- InCrBr3 [P21/c, #14]: r2SCAN+U+rVV10 formation energy from the elements -0.87 eV/atom
- Ba2IrPd3Sb4 [P-4m2, #115]: r2SCAN meta-GGA L* 70, a* value 6, CIELAB b* 7, chroma (C*ab) 9